Simulation summary

optB88-vdW//rev-vdW-DF2 gives the reaction Ir(MeCp)(cod)* → Ir(cod)* + (MeCp)* on Ir(100) (cod: 1,5-cyclooctadiene) (remark: this method puts whole depositions too far uphill) a reaction energy for separately adsorbed reactants and products of -4.00 eV.